DFT results

FePtCo2Mn8 in Pm / HSE06 / magnetic moment per atom: 2.7 μB/atom
MgHf2C in R-3m / r2SCAN / D(E) averaged from about 0.4 eV below to about 0.4 eV above EF: 0.414 states/eV per atom